We ran DFT-r2SCAN on 3C-SiC (F-43m) (remark: doubtful: it includes the strain energy of another functional's geometry) and found that its total energy with respect to the P63mc structure is 0.22 meV atom⁻¹.